Crystal	Symmetry	Case	Method	Remark	Isotropic hyperfine constant a of iron-57 [MHz]	Anisotropic ⁵⁷Fe hyperfine coupling constant b (A∥ = a + 2b) [MHz]
beta-gallium(III) oxide	-	substitutional zinc impurity at the gallium site paired with a substitutional iron impurity at the gallium site, charge +2, spin 3, on the Ga site with 4 O at a mean 1.84 Å and the Ga site with 6 O at a mean 2.00 Å, about C1 symmetry, nucleus: Fe with 6 O at 1.78 to 2.16 Å, part of the defect and with the most spin	PBEsol on HSE06 geometries	transition-metal guests' couplings missed their lab check; the ground state is unsure; not a gapped ground state in this method; the orbital term is left out, and may be large	-8.98	2.78
wurtzite GaN	P63mc	As on N's site next to Fe on Ga's site, charge +2, spin 5/2, about Cs symmetry, nucleus: Fe with 3 N at 1.91 Å and 1 As at 2.32 Å, part of the defect and with the most spin	DD-PBE0 on HSE06 geometries	transition-metal guests' couplings missed their lab check; a state with opposed spins is lower; not HSE06's ground state; the orbital term is left out, and may be large	-8.83	-2.43